Simulation summary

## double perovskite IrCeSr₂O₆, (001) slab
r²SCAN results
adsorption energy of H by r2SCAN: -0.651 eV
adsorption energy of CO by r2SCAN: -2.83 eV
adsorption energy of H less that of CO by r2SCAN: 2.18 eV

## TiTa6Mo5 (Cmmm), (010) surface
r²SCAN results
adsorption energy of H by r2SCAN: -1.12 eV

## tetragonal Pd₇MnCa₂P₃ (I4̄m2), (116) slab
r²SCAN results
adsorption energy of H by r2SCAN: -0.65 eV
adsorption energy of O by r2SCAN: 0.52 eV
adsorption energy of H less that of O by r2SCAN: -1.16 eV

## hexagonal Co₄Nb₂P₃ (P6̄2m), (213̄1) slab
r²SCAN results
adsorption energy of H by r2SCAN: -0.90 eV
adsorption energy of CH3 by r2SCAN: -0.36 eV
adsorption energy of H less that of CH3 by r2SCAN: -0.54 eV

## BaNi (R-3m), (0001) surface
r²SCAN results
adsorption energy of H by r2SCAN: -0.543 eV
adsorption energy of CO by r2SCAN: -0.90 eV
adsorption energy of H less that of CO by r2SCAN: 0.36 eV

## orthorhombic Co₃Mn (Pmmn), (100) slab
r²SCAN results
adsorption energy of H by r2SCAN: -0.66 eV
adsorption energy of S by r2SCAN: -2.33 eV
adsorption energy of H less that of S by r2SCAN: 1.67 eV

## 211 MAX phase AlHf₂C, (101̄0) slab, slab: large
r²SCAN results
adsorption energy of H by r2SCAN: -0.98 eV

## cubic AlTi₃N (Pm3̄m), (100) slab
r²SCAN results
adsorption energy of H by r2SCAN: -0.803 eV

## monoclinic GaPd₂Ca₂ (C2/c), (111̄) slab
r²SCAN results
adsorption energy of H by r2SCAN: -0.61 eV

## cubic perovskite FeBaO₃, (211) slab
r²SCAN results
adsorption energy of H by r2SCAN: -1.283 eV
adsorption energy of CO by r2SCAN: -0.24 eV
adsorption energy of H less that of CO by r2SCAN: -1.04 eV

## cubic dititanium carbide (Fd3̄m), (100) slab
r²SCAN results
adsorption energy of H by r2SCAN: -1.106 eV

## orthorhombic GaPd₄Si (Pnma), (114) slab
r²SCAN results
adsorption energy of H by r2SCAN: -0.52 eV
adsorption energy of S by r2SCAN: -1.236 eV
adsorption energy of H less that of S by r2SCAN: 0.72 eV

## β1-ZnNi (P4/mmm), (101) slab, slab: large
r²SCAN results
adsorption energy of H by r2SCAN: -0.68 eV
adsorption energy of S by r2SCAN: -1.72 eV
adsorption energy of H less that of S by r2SCAN: 1.04 eV

## Ca2Ir3O8 (C2/m), (100) surface
r²SCAN results
adsorption energy of H by r2SCAN: -0.888 eV

## Pd5Ge (C2/m)
r²SCAN results
adsorption energy of H by r2SCAN: -0.62 eV
adsorption energy of CO by r2SCAN: -1.993 eV
adsorption energy of H less that of CO by r2SCAN: 1.37 eV

## orthorhombic CuAsTe (Pnma), (100) slab
r²SCAN results
adsorption energy of H by r2SCAN: 0.77 eV
adsorption energy of S by r2SCAN: 0.32 eV
adsorption energy of H less that of S by r2SCAN: 0.45 eV

## Zr2Cu2Si3 (Cmcm), (010) surface
r²SCAN results
adsorption energy of H by r2SCAN: 0.082 eV

## monoclinic MoTaTi (C2/m), (010) slab, slab: large
r²SCAN results
adsorption energy of H by r2SCAN: -1.15 eV
adsorption energy of N by r2SCAN: -3.31 eV
adsorption energy of H less that of N by r2SCAN: 2.158 eV

## RhAuSn2 (P-3m1), (10-10) surface
r²SCAN results
adsorption energy of H by r2SCAN: -0.12 eV
adsorption energy of CO by r2SCAN: -1.159 eV
adsorption energy of H less that of CO by r2SCAN: 1.04 eV

## rock salt lanthanum monosulfide, (100) slab
r²SCAN results
adsorption energy of H by r2SCAN: 0.12 eV

## G-phase Al₁₆Co₇Zr₆, (111) slab
r²SCAN results
adsorption energy of H by r2SCAN: -1.41 eV
adsorption energy of CO by r2SCAN: -2.99 eV
adsorption energy of H less that of CO by r2SCAN: 1.58 eV

## tetragonal Cu₂VTi (P4/nmm), (001) slab, slab: large
r²SCAN results
adsorption energy of H by r2SCAN: -0.18 eV
adsorption energy of OH by r2SCAN: -0.508 eV
adsorption energy of H less that of OH by r2SCAN: 0.33 eV

## KLaAu2Sb2 (P-3m1), (0001) surface
r²SCAN results
adsorption energy of H by r2SCAN: 0.50 eV

## tetragonal Au₄Cu₃ (I4/mmm), (107) slab, slab: large
r²SCAN results
adsorption energy of H by r2SCAN: -0.02 eV
adsorption energy of OOH by r2SCAN: 3.632 eV
adsorption energy of H less that of OOH by r2SCAN: -3.66 eV

## tetragonal Sn₂Pt₅ (P4/mmm), (001) slab
r²SCAN results
adsorption energy of H by r2SCAN: -0.54 eV

## monoclinic Mo₁₅Tl₃Se₁₉ (P2₁/m), (001) slab
r²SCAN results
adsorption energy of H by r2SCAN: -0.18 eV

## Pd3S4 (Fd-3m), (331) surface
r²SCAN results
adsorption energy of H by r2SCAN: -0.27 eV
adsorption energy of CO by r2SCAN: -1.143 eV
adsorption energy of H less that of CO by r2SCAN: 0.87 eV

## SrCoAl4 (Pmma), (001) surface
r²SCAN results
adsorption energy of H by r2SCAN: -0.81 eV

## rhombohedral IrCa (R3̄m), (0001) slab
r²SCAN results
adsorption energy of H by r2SCAN: -0.488 eV
adsorption energy of CO by r2SCAN: -1.45 eV
adsorption energy of H less that of CO by r2SCAN: 0.96 eV

## hexagonal TlPdLa (P6̄2m), (112̄1) slab
r²SCAN results
adsorption energy of H by r2SCAN: -0.54 eV
adsorption energy of S by r2SCAN: -2.468 eV
adsorption energy of H less that of S by r2SCAN: 1.93 eV

## hexagonal Cr₃Ti₂Si (P6₃/mmc)
r²SCAN results
adsorption energy of H by r2SCAN: -1.29 eV
adsorption energy of OH by r2SCAN: -2.763 eV
adsorption energy of H less that of OH by r2SCAN: 1.48 eV

## tetragonal Cu₆LaSi₂ (P4/mmm), (112) slab
r²SCAN results
adsorption energy of H by r2SCAN: -0.436 eV
adsorption energy of CO by r2SCAN: -1.28 eV
adsorption energy of H less that of CO by r2SCAN: 0.85 eV